Calculated properties

Compound & Symmetry & System & expt. & Method & Remark & Calculated E$_g$^dir [eV] \\
\hline
8H-SiC & P63mc & +3% uniaxial strain along [1-100], other dimensions held & unstrained SiC (cubic, F-43m): smallest direct gap 6.0 eV (300 K) & PBEsol & - & 2.667 \\
LiBeP & R-3m & - & - & HSE06 & - & 2.947 \\
Cu$_2$SnTe$_3$ & Imm2 & +1.6% biaxial strain in the (001) plane & - & HSE12s & doubtful & 0.352 \\
Li$_6$TeO$_6$ & R-3 & - & - & HISS+SOC & - & 6.492 \\